formula; symmetry; case; functional; remark; result
NbF5; C2/m; -; optB88-vdW//rev-vdW-DF2; "not checked against measurements; has imaginary modes"; enthalpy of formation at 298 K from solid Nb and F2 gas at 1 bar (harmonic approximation) -3.240 eV/atom
amorphous InGaZnO_x (In/Ga/Zn molar ratio 2/1/1); -; "O atom (bonded to 2 In and 1 Zn; 3.13 Å from the defect) at an O vacancy holding one H (charge +1; as H on metal; the missing O was bonded to 3 In and 1 Zn; nearest metals Zn at 1.9 Å, In at 2.1 Å, In at 2.5 Å, In at 2.6 Å and Zn at 3.5 Å)"; DFT (r2SCAN); "not checked against measurements; a learned potential made the glass; without the cell's charged background, about 0.2 eV higher per unit of positive charge; with the core hole its sign may differ"; "initial-state O 1s binding energy relative to the average for oxygen in the defect-free film 0.00 eV; O 1s BE shift (initial state only, same atom, defective minus pristine) 0.20 eV"